Calculated properties

r²SCAN gives Al11Ni6La5 (Cmmm) an optical reflectivity R at 450 nm of 56 %, an optical reflectivity R at 550 nm of 57 %, an optical reflectivity R at 633 nm of 58 % and an optical reflectivity R at 650 nm of 59 %.